{"compound": "4H-SiC", "system": "vacancy-nitrogen pair (VC–NC), 4H polytype, charge 0, spin 1/2, on the hexagonal site of C and the quasi-cubic site of C, about Cs symmetry, nucleus: Si with 4 C at 1.88 to 1.91 Å, 3.11 Å from the atom with the most spin, mean of 2 alike", "method": "hybrid DFT (HSE06)", "atomic spin population (Voronoi partitioning) [electrons]": 0.006, "site-projected net spin of s character (PAW sphere) [electrons]": 0.001, "integrated p spin density inside the atomic PAW sphere [electrons]": 0.002, "integrated d spin density inside the atomic PAW sphere [electrons]": 0.001}
{"compound": "Si", "system": "fluorine-tin pair (Fᵢ–Sn_Si), charge 0, spin 1/2, about Cs symmetry, nucleus: Si with 4 Si at 2.36 Å, 4.45 Å from the atom with the most spin, mean of 3 alike", "method": "hybrid DFT (HSE06)", "remark": "this charge is never the stable one; probably depends on the cell's size", "atomic spin population (Voronoi partitioning) [electrons]": 0.005, "site-projected net spin of s character (PAW sphere) [electrons]": 0.003}